At the SOGGA level, Pb substituting for Si (4-fold site) in La2TiRh4Si3 in C222 (1 in 9) (remark: doubtful: it includes the strain energy of another functional's geometry) shows a substitution energy of 1.76 eV.

According to r2SCAN meta-GGA, an Ir-for-Co substitution in Sc₃CoAl₅ in Amm2 (1 in 4) has a substitution energy of -1.68 eV.

According to DFT (PBEsol), a Ge-for-Sn substitution in PtNi₅Sn₂ in I4/mmm (1 in 8) has a substitution energy of -0.10 eV.

At the TM level, a Re-for-Pt substitution in PtTe in R3̄m (1 in 14) (remark: doubtful: it includes the strain energy of another functional's geometry) shows a substitution energy of 2.12 eV.

At the r2SCAN+D3(BJ)-ATM level, Nb substituting for Zr (site 2 of 3) in Zr3S2Te4 in P3m1 (1 in 12) (remark: doubtful) shows a substitution energy of 1.71 eV.

According to DFT (PBEsol), Al substituting for Mg in Mg3La4 in Cmmm (1 in 12) has a substitution energy of -0.55 eV.

According to HSE06 hybrid DFT, Co substituting for Nb in NbAu2 in P6/mmm (1 in 9) (remark: doubtful) has a substitution energy of 1.51 eV.

According to HSE06 hybrid DFT, Si substituting for Al in Rb2LiAlF6 in P-3m1 (1 in 6) (remark: doubtful: it includes the strain energy of another functional's geometry) has a substitution energy of 5.50 eV.

According to r2SCAN+rVV10, a Ni-for-W substitution in strontium tungstate (SrWO₄) in C2/c (1 in 4) has a substitution energy of 11.06 eV.

At the r2SCAN+SOC level, an Al-for-Si substitution (4-fold site) in La₂Pd₄AgSi₃ in P4̄m2 (1 in 12) shows a substitution energy of -0.15 eV.

At the r2SCAN meta-GGA level, a Si-for-Al substitution (site 1 of 3) in AgAl₅ in P3̄m1 (1 in 20) shows a substitution energy of 0.63 eV.

According to DFT-LDA, a Ga-for-In substitution in Ti₂InN MAX phase (1 in 8) (remark: doubtful: it includes the strain energy of another functional's geometry) has a substitution energy of -0.33 eV.